DFT results

## Bi<sub>5</sub>SbTe<sub>9</sub>, neutral tellurium vacancy (V<sub>Te</sub>) (site 5 of 9) in a sheet, supercell size: 30 atoms
r2SCAN results
E<sub>vac</sub> − E<sub>CBM</sub>: 4.3 eV